Computed values

O dangling bond (backed by one Si) near the interface of SiO2 on Si(001), 3.8 Å into the amorphous SiO2 from interface 1, total charge 0, reaction: O-H + H′2 → O-H′ + HH′; r²SCAN + harmonic transition-state theory (remark: one path at one site in one model; the reactants have a lower arrangement; only H's modes are counted; no tunnelling; the same calculation in HSE06 missed its lab check); forward-rate isotope ratio, H over D, at T = 125 °C: 3.1; forward-rate isotope ratio, H over D, at T = 400 °C: 2.5
regular Si-Si bond near the SiO2/strained-Si0.75Ge0.25(001) interface (lattice-matched in plane to Si), 1.6 Å into the Si0.75Ge0.25 from interface 1, total charge 0, reaction: Si-Si + HCl → Si-Cl + H-Si; r²SCAN + harmonic transition-state theory (remark: one path at one site in one model; more than one step, with one saddle converged; only H's modes are counted; no tunnelling; not checked against measurements); forward-rate isotope ratio, H over D, at T = 125 °C: 2.7; forward-rate isotope ratio, H over D, at T = 400 °C: 2.0; hydrogen-to-deuterium isotope effect on the backward reaction rate at 125 °C: 2.4; hydrogen-to-deuterium isotope effect on the backward reaction rate at 400 °C: 1.8
C dangling bond (backed by three Si, a C adatom on the hollow site) near the interface of SiO2 on the polar faces of 4H-SiC (model 4), 0.5 Å into the amorphous SiO2 from interface 1, the Si face, (0001), of 4H-SiC against SiO2, total charge 0, reaction: C• + H2 → C-H + H; r²SCAN + harmonic transition-state theory (remark: one path at one site in one model; the released atom ends up bonded, not free; only H's modes are counted; no tunnelling; the same calculation in HSE06 missed its lab check); forward-rate isotope ratio, H over D, at T = 125 °C: 3.9; forward-rate isotope ratio, H over D, at T = 400 °C: 2.7; hydrogen-to-deuterium isotope effect on the backward reaction rate at 125 °C: 7.2; hydrogen-to-deuterium isotope effect on the backward reaction rate at 400 °C: 3.1
near-interface regular oxygen atom, a-HfO2 on a-InGaZnO4, 0.0 Å into the amorphous HfO2 from interface 1, total charge +1, reaction: O-H → H on another O, sought towards the channel's middle; r²SCAN + harmonic transition-state theory (remark: one path at one site in one model; may include a change elsewhere in the stack; only H's modes are counted; no tunnelling; not checked against measurements); forward-rate isotope ratio, H over D, at T = 125 °C: 3.8; forward-rate isotope ratio, H over D, at T = 400 °C: 2.4; hydrogen-to-deuterium isotope effect on the backward reaction rate at 125 °C: 3.7; hydrogen-to-deuterium isotope effect on the backward reaction rate at 400 °C: 2.3